Computed values

ZrGeO4 [I41/amd] was studied in GGA-PBEsol, where its second-order elastic constant C13 equals 142.4 GPa, its second-order elastic constant C33 equals 436.3 GPa, its second-order elastic constant C44 equals 85.93 GPa, its isotropic Poisson ratio (VRH) equals 0.319, its polycrystalline longitudinal sound velocity equals 7.690 km s⁻¹ and its transverse elastic wave velocity in the polycrystal equals 3.964 km s⁻¹.
francium sodium hydride (Fr2NaH3) [I4/mmm] was studied in GGA-PBEsol, where its second-order elastic constant C13 equals 3.73 GPa, its second-order elastic constant C33 equals 26.71 GPa, its second-order elastic constant C44 equals 8.45 GPa, its isotropic Poisson ratio (VRH) equals 0.155, its polycrystalline longitudinal sound velocity equals 2.104 km s⁻¹ and its transverse elastic wave velocity in the polycrystal equals 1.345 km s⁻¹.